DFT results

CsSn2MoF8 (cesium tin molybdenum fluoride) (P-1, triclinic) by r²SCAN+U => mean atomic volume 19.1 Å³ per atom
Pd6BP (P-31c, trigonal) by r²SCAN => mean atomic volume 14.4 Å³ per atom
CuCd2(AsO4)2 (P-1, triclinic) by r²SCAN+U => mean atomic volume 13.6 Å³ per atom
Li2HgI4 (lithium mercury iodide) (I-42m, tetragonal) by r²SCAN+rVV10 => mean atomic volume 35.5 Å³ per atom
Y2RhAs (yttrium rhodium arsenide) (Amm2, orthorhombic) by r²SCAN => mean atomic volume 21.9 Å³ per atom
Zr4CoC2 (zirconium cobalt carbide) (Cmcm, orthorhombic) by r²SCAN => mean atomic volume 15.7 Å³ per atom
Ra3Rh(CN)3 (P6_3/m, hexagonal) by r²SCAN => mean atomic volume 23.3 Å³ per atom
LaScAl6 intermetallic (P-6m2, hexagonal) by r²SCAN => mean atomic volume 19.9 Å³ per atom
Tl2NpW3O12 (R-3m) by r²SCAN+U => mean atomic volume 16.5 Å³ per atom
AmZrF6 (americium zirconium fluoride) (Cmme, orthorhombic) by r²SCAN => mean atomic volume 14.1 Å³ per atom
Ca2Ni3Ge5 (Ibam) by r²SCAN => mean atomic volume 16.7 Å³ per atom
Re2O3(PO4)2 (Pnma, orthorhombic) by r²SCAN => mean atomic volume 12.9 Å³ per atom